{"compound": "the reaction SiCl4* → SiCl3* + Cl* on Si-terminated NiSi2(111) precovered with 13.0 Si per nm²", "system": "1.15 nm² cell", "method": "optB88-vdW//rev-vdW-DF2", "remark": "the same calculation in rev-vdW-DF2 missed its lab check on clean surfaces' barriers; the saddle is mainly another motion than the bond's breaking", "activation barrier from the adsorbed reactant [eV]": 0.50, "energy of the transition state relative to the gas-phase reactant [eV]": -0.10, "energy of the transition state less that on the clean surface, both relative to the gas [eV]": -0.20}